Relaxed structures from a DFT study of Ge on Al's site next to interstitial H in AlN (P63mc)

They can include metastable forms, forms that only their symmetry keeps from distorting, and reference structures, such as a clean host or a free molecule. Many lattices were held, and may come from another functional. Learned potentials proposed many of the starting structures, and made any amorphous part.

A supercell with the defect (79 Al, 1 Ge, 1 H and 80 N atoms, charge +1, net moment 1 μB), relaxed in HSE06:
161
Lattice="-12.4285 0 0 6.2142 -5.3817 9.9579 -1.5536 13.4542 0" pbc="T T T"
Al -12.433 1.792 0.007
Al -9.319 1.767 0.016
Al -6.209 1.792 0.007
Al -3.108 1.795 0.002
Al -10.897 4.502 0.018
Al -7.742 4.499 0.019
Al -4.656 4.486 0.002
Al -1.559 4.488 0.006
Al -12.433 7.181 0.006
Al -9.32 7.182 0.008
Al -3.107 7.176 0.001
Al -10.875 9.866 0
Al -1.554 9.866 0
Al -12.429 12.551 0.004
N -10.873 -0.895 1.901
N -7.773 -0.892 1.893
N -4.662 -0.896 1.896
N -1.547 -0.894 1.897
N -9.322 1.801 1.898
N -6.214 1.794 1.903
N -3.107 1.793 1.902
N 0.002 1.796 1.902
N -10.869 4.483 1.9
N -7.772 4.48 1.9
N -4.662 4.481 1.899
N -1.552 4.484 1.902
N -9.32 7.174 1.903
N -6.216 7.166 1.893
N -3.107 7.174 1.901
N 0.001 7.174 1.903
N -10.875 9.866 1.9
N -7.77 9.865 1.894
N -4.661 9.863 1.896
N -1.553 9.866 1.902
Al -10.876 0.898 2.492
Al -7.767 0.897 2.491
Al -4.66 0.896 2.488
Al -1.553 0.9 2.485
Al -9.321 3.588 2.506
Al -6.212 3.586 2.495
Al -3.107 3.588 2.491
Al -0.001 3.588 2.494
Al -10.874 6.282 2.495
Al -7.769 6.279 2.494
Al -4.66 6.276 2.488
Al -1.554 6.279 2.491
Al -9.322 8.97 2.489
Al -6.217 8.962 2.467
Al -3.107 8.967 2.485
Al 0.001 8.969 2.489
Al -10.875 11.66 2.488
Al -7.775 11.662 2.469
Al -4.657 11.662 2.46
Al -1.55 11.659 2.484
N -9.325 -1.793 4.39
N -6.238 -1.782 4.367
N -3.087 -1.781 4.362
N 0.003 -1.792 4.391
N -7.772 0.902 4.389
N -4.661 0.889 4.394
N -1.55 0.9 4.391
N 1.555 0.899 4.39
N -9.323 3.588 4.396
N -6.215 3.585 4.392
N -3.107 3.586 4.39
N 0.001 3.59 4.391
N -7.77 6.273 4.391
N -4.66 6.273 4.388
N -1.555 6.28 4.391
N 1.554 6.279 4.392
N -6.216 8.942 4.365
N -9.321 8.97 4.39
N -3.114 8.973 4.393
N -0.001 8.97 4.39
Al -4.663 -0.913 4.938
Al -1.545 -0.892 4.937
Al -4.675 9.872 4.934
Al -7.779 -0.89 4.972
Al 1.556 -0.894 4.974
Al -9.323 1.796 4.982
Al -6.216 1.792 4.976
Al -3.108 1.795 4.973
Al 0.004 1.799 4.975
Al -7.768 4.482 4.983
Al -4.66 4.482 4.978
Al -1.554 4.486 4.977
Al 1.553 4.487 4.983
Al -9.322 7.175 4.979
Al -6.214 7.161 4.972
Al -3.109 7.174 4.973
Al 0 7.175 4.978
Al -7.766 9.867 4.963
Al -1.554 9.865 4.972
Al 1.553 9.866 4.975
H -4.685 -2.721 5.759
N -6.225 -3.593 6.892
N -3.092 -3.57 6.897
N 0.002 -3.586 6.877
N 3.106 -3.585 6.878
N -7.761 -0.894 6.876
N -4.637 -0.893 6.899
N -1.571 -0.907 6.878
N 1.549 -0.895 6.877
N -6.212 1.789 6.879
N -3.106 1.795 6.878
N -0.001 1.787 6.878
N 3.108 1.793 6.881
N -7.766 4.483 6.881
N -4.661 4.483 6.879
N -1.553 4.484 6.878
N 1.554 4.482 6.882
N -9.321 7.173 6.88
N -6.21 7.181 6.876
N -3.111 7.179 6.877
N 0 7.175 6.88
Al -6.24 -1.803 7.485
Ge -3.1 -1.79 7.483
Al 0.024 -1.807 7.475
Al 3.108 -1.793 7.466
Al -7.769 0.9 7.472
Al -4.659 0.935 7.482
Al -1.554 0.925 7.474
Al 1.557 0.899 7.47
Al -6.215 3.59 7.47
Al -3.107 3.595 7.467
Al 0.001 3.589 7.467
Al 3.108 3.588 7.47
Al -7.769 6.276 7.468
Al -4.66 6.275 7.468
Al -1.552 6.277 7.465
Al 1.553 6.275 7.469
Al -6.236 8.952 7.483
Al -3.073 8.952 7.479
Al 0.005 8.967 7.467
Al 3.09 8.96 7.473
N -4.659 -4.482 9.371
N -1.552 -4.482 9.369
N 1.553 -4.482 9.367
N 4.66 -4.483 9.371
N -6.211 -1.792 9.371
N -3.105 -1.792 9.356
N -0.003 -1.794 9.366
N 3.108 -1.793 9.366
N -4.659 0.899 9.372
N -1.557 0.893 9.365
N 1.554 0.895 9.367
N 4.662 0.896 9.37
N -6.214 3.587 9.369
N -3.108 3.586 9.366
N -0.001 3.585 9.367
N 3.108 3.587 9.369
N -7.766 6.28 9.367
N -4.662 6.279 9.367
N -1.555 6.28 9.365
N 1.554 6.279 9.37
Al 0.004 1.794 9.955
Al -1.555 4.484 9.952
Al 1.554 4.482 9.952
Al -3.108 7.171 9.956
Al -0.001 7.176 9.952
Al 3.109 7.175 9.954
